MoLiCl6 (R-3) was studied in vdW-DF (remark: without LO-TO splitting), where its highest zone-center phonon frequency equals 339 cm-1.